When one Ne atom on free-standing monolayer h-BN with a divacancy (in its well within the opening) is calculated with r2SCAN+rVV10, the largest displacement of an atom of the sheet is 0.01 Å and the net spin moment is 0.00 μB.

We ran r2SCAN+rVV10 on one H2 molecule on free-standing graphene with a single C vacancy (in its physisorption well) (remark: the molecule can also react with the sheet) and found that its largest displacement of an atom of the sheet is 0.01 Å and its net spin moment is 2 μB.

We ran r2SCAN+rVV10 on one HF molecule on free-standing monolayer 1H-WS2 with two S vacancies, one in each face and as close as they can be (dissociated and chemisorbed) (remark: one such state, which may not be the lowest) and found that its largest displacement of an atom of the sheet is 0.22 Å and its net spin moment is 0.00 μB.

When one HF molecule on a substrate-free single-layer h-BN nanosheet with a triangular N-centered tetravacancy lined by 6 O atoms in place of the original rim atoms (at the bottom of the physisorption potential well) is calculated with r2SCAN+rVV10, the largest displacement of an atom of the sheet is 0.06 Å and the net spin moment is 0.00 μB.

When an isolated H2 molecule on defect-free, free-standing hexagonal bilayer SiO2 (at the bottom of the physisorption potential well) is calculated with r2SCAN+rVV10, the largest displacement of an atom of the sheet is 0.03 Å and the net spin moment is 0.00 μB.